Ca$_5$Sb$_3$F in No. 140, at 300 K
functional: r2SCAN+rVV10
frequency below which phonons contribute 50% of κ$_L$: 43 cm⁻¹
frequency below which phonons contribute 90% of κ$_L$: 150 cm⁻¹

CuInSe2 in P-4m2, at 300 K
functional: r2SCAN+rVV10
frequency below which phonons contribute 50% of κ$_L$: 28 cm⁻¹
frequency below which phonons contribute 90% of κ$_L$: 69 cm⁻¹

Am4OBr6 in P63mc, at 300 K
functional: r2SCAN+rVV10
frequency below which phonons contribute 50% of κ$_L$: 17 cm⁻¹
frequency below which phonons contribute 90% of κ$_L$: 59 cm⁻¹

CuGd$_2$RbSe$_4$ in No. 63, at 300 K
functional: r2SCAN+rVV10
frequency below which phonons contribute 50% of κ$_L$: 37 cm⁻¹
frequency below which phonons contribute 90% of κ$_L$: 81 cm⁻¹

Ga$_2$BaB$_2$O$_7$ in No. 63, at 600 K
functional: r²SCAN
frequency below which phonons contribute 50% of κ$_L$: 53 cm⁻¹
frequency below which phonons contribute 90% of κ$_L$: 253 cm⁻¹

Al$_2$Ba$_3$P$_4$ in No. 62, at 300 K
functional: r2SCAN+rVV10
frequency below which phonons contribute 50% of κ$_L$: 34 cm⁻¹
frequency below which phonons contribute 90% of κ$_L$: 121 cm⁻¹

InBa$_2$O$_3$Cl in No. 129, at 300 K
functional: r²SCAN
frequency below which phonons contribute 50% of κ$_L$: 48 cm⁻¹
frequency below which phonons contribute 90% of κ$_L$: 280 cm⁻¹

HZO in No. 4, at 600 K
functional: r²SCAN
frequency below which phonons contribute 50% of κ$_L$: 73 cm⁻¹
frequency below which phonons contribute 90% of κ$_L$: 359 cm⁻¹

orthorhombic germanium monosulfide in No. 62, at 300 K
functional: r2SCAN+rVV10
frequency below which phonons contribute 50% of κ$_L$: 60 cm⁻¹
frequency below which phonons contribute 90% of κ$_L$: 125 cm⁻¹

Zn$_2$Na$_2$O$_3$ in No. 96, at 300 K
functional: r²SCAN
frequency below which phonons contribute 50% of κ$_L$: 50 cm⁻¹
frequency below which phonons contribute 90% of κ$_L$: 144 cm⁻¹

PdSrTeO$_6$ in No. 149, at 600 K
functional: r²SCAN
frequency below which phonons contribute 50% of κ$_L$: 78 cm⁻¹
frequency below which phonons contribute 90% of κ$_L$: 250 cm⁻¹

vanadyl hydroxide in No. 15, at 300 K
functional: r2SCAN+U+rVV10
frequency below which phonons contribute 50% of κ$_L$: 107 cm⁻¹
frequency below which phonons contribute 90% of κ$_L$: 291 cm⁻¹

Co$_2$Ca$_4$BaN$_4$ in No. 130, at 600 K
functional: r²SCAN
frequency below which phonons contribute 50% of κ$_L$: 50 cm⁻¹
frequency below which phonons contribute 90% of κ$_L$: 156 cm⁻¹

double perovskite ZrMgLa$_2$O$_6$, at 600 K
functional: r²SCAN
frequency below which phonons contribute 50% of κ$_L$: 50 cm⁻¹
frequency below which phonons contribute 90% of κ$_L$: 204 cm⁻¹

Zr$_3$HfS$_8$ in No. 166, at 300 K
functional: r2SCAN+rVV10
frequency below which phonons contribute 50% of κ$_L$: 35 cm⁻¹
frequency below which phonons contribute 90% of κ$_L$: 128 cm⁻¹

MnLa$_4$OSe$_6$ in No. 186, at 300 K
functional: r²SCAN
frequency below which phonons contribute 50% of κ$_L$: 38 cm⁻¹
frequency below which phonons contribute 90% of κ$_L$: 139 cm⁻¹

InBeLa$_3$S$_7$ in No. 173, at 300 K
functional: r²SCAN
frequency below which phonons contribute 50% of κ$_L$: 34 cm⁻¹
frequency below which phonons contribute 90% of κ$_L$: 100 cm⁻¹

SnMg$_3$Te$_4$ in No. 13, at 300 K
functional: r2SCAN+rVV10
frequency below which phonons contribute 50% of κ$_L$: 33 cm⁻¹
frequency below which phonons contribute 90% of κ$_L$: 70 cm⁻¹

IrGaS$_3$ in No. 11, at 300 K
functional: r2SCAN+rVV10
frequency below which phonons contribute 50% of κ$_L$: 53 cm⁻¹
frequency below which phonons contribute 90% of κ$_L$: 123 cm⁻¹

MgZn2WO6 in R3, at 300 K
functional: r²SCAN
frequency below which phonons contribute 50% of κ$_L$: 48 cm⁻¹
frequency below which phonons contribute 90% of κ$_L$: 234 cm⁻¹

RuSiP$_3$O$_{11}$ in No. 167, at 300 K
functional: r²SCAN
frequency below which phonons contribute 50% of κ$_L$: 58 cm⁻¹
frequency below which phonons contribute 90% of κ$_L$: 160 cm⁻¹

Sr3V2H2O5 in Immm, at 300 K
functional: r²SCAN
frequency below which phonons contribute 50% of κ$_L$: 69 cm⁻¹
frequency below which phonons contribute 90% of κ$_L$: 285 cm⁻¹

CrAlMgS$_4$ in No. 74, at 600 K
functional: r²SCAN
frequency below which phonons contribute 50% of κ$_L$: 68 cm⁻¹
frequency below which phonons contribute 90% of κ$_L$: 201 cm⁻¹

Mg2FePtO6 in R3, at 600 K
functional: r2SCAN+U
frequency below which phonons contribute 50% of κ$_L$: 70 cm⁻¹
frequency below which phonons contribute 90% of κ$_L$: 162 cm⁻¹